Calculations on an interstitial carbon atom next to an interstitial hydrogen atom in diamond cubic Si (charge +1, Cs symmetry, local vibrational mode: the 6th highest of 7) with r2SCAN yield a ¹²C→¹³C isotope shift of the harmonic frequency for the defect's C atom of -1.9 1/cm and a harmonic frequency shift on substituting ³⁰Si for ²⁸Si at a neighboring site 1.80 Å from the defect C atom of -6.3 1/cm. Calculations on B on Si's site next to F on O's site in alpha-quartz SiO2 [P3221] (charge 0, C1 symmetry, local vibrational mode: the highest of 5, mainly a stretch of O-B) with r2SCAN (remark: its lab check passed, but had no case like this) yield a change in harmonic wavenumber when the defect's boron-11 atom is replaced by boron-10 of 36.2 1/cm and a harmonic wavenumber shift Δν for ¹⁸O-for-¹⁶O substitution at one oxygen atom 1.37 Å from the defect's boron of -13.0 1/cm.